Computed values

AlTa2W8 [C2/m, No. 12] by PBEsol → Debye temperature Θ_D from the average sound velocity 333.3 K
Zr4AsSe5 [C2/m, No. 12], -2.4% biaxial strain parallel to (001) by HSE06 → average volume per atom 22.8 Å³/atom
CsO2Cl [Cmcm, No. 63], -1.5% biaxial strain parallel to (100) by mTASK → computed direct band gap 4.848 eV
Rb2Cd2PBi [P4mm, No. 99] by r2SCAN → ρ 5.516 g/cm3, average nearest-neighbor distance 3.104 Å, a-axis lattice constant 4.752 Å, lattice parameter c 8.475 Å, average nearest-neighbor distance at the 4-coordinate P site 2.805 Å
Ba2GaTe4 [P21/m] by r2SCAN → a-axis lattice constant 8.173 Å, b lattice parameter 6.791 Å, lattice parameter c 9.890 Å, ρ 5.422 g/cm3, average nearest-neighbor distance 2.883 Å, interaxial angle β in the conventional cell 107.5 deg
BN [Fmm2] by GFN1-xTB (tight binding) → effective mass of electrons 0.95 m0
LaGe3 [P6_3/mmc, No. 194] by PET-OMat-S (machine-learned potential) → Hill-averaged shear modulus G_H 27.67 GPa, Hill-averaged Young's modulus 71.26 GPa, elastic stiffness constant C11 117.0 GPa, elastic stiffness constant C12 34.34 GPa, elastic stiffness constant C13 32.25 GPa, elastic stiffness constant C33 80.31 GPa
PtTl2F6 [P-3m1, No. 164], +1.5% strain applied along the [1-100] axis by r2SCAN → mean ε_trans -0.551 %